First-principles data

MS0 run on WNi3Zn2 (P4/mmm), (101) surface, 7.7 Å film finished: workfunction = 4.43 eV
hybrid DFT (HSE06) run on Ni8Sn2Sb (Immm, orthorhombic), (001) surface, 16.4 Å thin film finished: workfunction = 4.50 eV
DFT-PBEsol run on Sc4Co2Au, (0001)-oriented film, thickness ≈ 14 Å, indices referred to the ordered cell finished: workfunction = 2.75 eV
r2SCAN+SOC run on NbPt2 (Immm), (100) surface, 5.6 Å film finished: workfunction = 4.70 eV
DFT (r2SCAN) run on Ba3Ag2Sn2 (C2/m, monoclinic), (010) surface, 12.4 Å thin film finished: workfunction = 2.66 eV
TM run on Mg2YAu2 (I4/mmm), (100) surface, 4.0 Å film finished: workfunction = 3.72 eV
optB86b-vdW run on Pt2PdTe6 (P-31m, trigonal), (11-20) surface, 10.5 Å thin film (remark: doubtful: the cell, or its vacuum, may be too small for this result) finished: workfunction = 5.03 eV
DFT (LDA) run on NaHg (Cmcm, orthorhombic), (001) surface, 7.7 Å thin film finished: workfunction = 3.20 eV
DFT (r2SCAN) run on SrCo2Ga2 (I4/mmm), (100) surface, 6.2 Å film finished: workfunction = 3.46 eV
DFT (r2SCAN) run on ordered Ca3Ga0.5Al0.5 (I4/mmm, tetragonal), (100) surface, 5.2 Å thin film finished: workfunction = 2.84 eV
hybrid DFT (HSE06) run on SrNiGe2 (R-3m, rhombohedral), (11-20) surface, 8.0 Å thin film finished: workfunction = 3.56 eV
vdW-DF3-opt2 run on Hf2ZrC3 (I4/mmm, tetragonal), (110) surface, 9.3 Å thin film finished: workfunction = 4.25 eV
DFT-PBEsol run on Sc2Ir3Ga (P-3m1, trigonal), (10-10) surface, 11.5 Å thin film finished: workfunction = 4.06 eV
DFT-PBEsol run on V2Se3 (Cm), (010) surface, 10.3 Å film finished: workfunction = 4.81 eV
DFT-PBEsol run on LaZnAl (C2/m, monoclinic), (110) surface, 7.9 Å thin film finished: workfunction = 3.24 eV
LAK run on AuSnAs (C2, monoclinic), (100) surface, 13.3 Å thin film finished: workfunction = 4.90 eV
DFT (r2SCAN) run on Sc4PdAg3 (P4/mmm, tetragonal), (110) surface, 9.4 Å thin film finished: workfunction = 3.54 eV
DFT (r2SCAN) run on NiAu2Zn3 (P4/mmm, tetragonal), (101) surface, 8.6 Å thin film finished: workfunction = 4.37 eV
DFT (LDA) run on silicon monotelluride (SiTe) (P-3m1, trigonal), two-dimensional (2D) nanosheet, 1L (remark: doubtful) finished: workfunction = 3.75 eV
DFT (r2SCAN) run on rock-salt thorium mononitride, (001) surface, 15.4 Å thin film finished: workfunction = 2.31 eV [experiment: ThN (Fm-3m): work function 3.1 eV]
DFT-PBEsol run on Mn2Fe2Co (R-3m, rhombohedral), (10-11) surface, 8.4 Å thin film (remark: doubtful) finished: workfunction = 4.41 eV
DFT-PBEsol run on Cu2InSn (Pmmn), (100) surface, 8.1 Å film finished: workfunction = 4.49 eV
DFT-PBEsol run on ScPtAgIn, (110)-oriented film, ca. 12 Å thick, outermost silver exchanged for gold finished: workfunction = 4.27 eV
HSE06+D3(BJ) run on zirconium ditelluride (ZrTe2) (R-3m, rhombohedral), two-dimensional (2D) nanosheet, 4 ML finished: workfunction = 4.95 eV